DFT results

crystal	space group	system	theory	remark	substitution energy [eV]
Mg9LaY2	R-3m	Ba substituting for La, 1 in 4	PBEsol	-	0.0
Sn₃Bi₂As₆	#8	vanadium dopant on a tin site (site 3 of 3), 1 in every 9 substituted	r²SCAN	doubtful: this method may have relaxed the cell to another structure than the given one	0.1
Al₆Ge₅	#167	zinc dopant on an aluminum site (ZnAl), 1 in every 24 substituted	vdW-DF2	doubtful: it includes the strain energy of another functional's geometry	0.5
Ga₂In₃P₅	#8	cadmium dopant on an indium site (CdIn) (site 1 of 3), 1 in every 9 substituted	LAK	doubtful: it includes the strain energy of another functional's geometry	1.4
Pt₄Zr₃Si₄	#12	bismuth dopant on a silicon site (BiSi) (next to 6 Pt and 3 Zr), 1 in every 12 substituted	SOGGA	doubtful: it includes the strain energy of another functional's geometry	3.3
Hg₂STe	#115	chlorine dopant on a tellurium site (ClTe), 1 in every 8 substituted	r²SCAN	-	-0.5
Ga₂HgSe₃Te	#1	indium dopant on a mercury site (InHg), 1 in every 5 substituted	r²SCAN	-	0.1
Rh₄TiCa₂As₃	#115	antimony dopant on an arsenic site (SbAs) (4-fold site), 1 in every 9 substituted	r²SCAN	-	0.4